DFT results

RPBE ΔSCF on r2SCAN+rVV10 geometries gives a surface Ru atom (bonded to 9 Ru, and to O and Ru of the adsorbate; level with the adsorbate-free surface's top heavy atom) beside intact adsorbed Ru(acac)3 on bare Ru(0001) slab (adsorbed at an areal density of 0.63/nm²) (remark: its lab check passed, but had no case like this; partly dissociated, with a bond stretched by over 18%) a core-level Ru 3d5/2 binding energy (from the Fermi level, calibrated to one measured line) of 279.92 eV and a core-level Ru 3d5/2 binding-energy shift (relative to the substrate's own line) of -0.08 eV.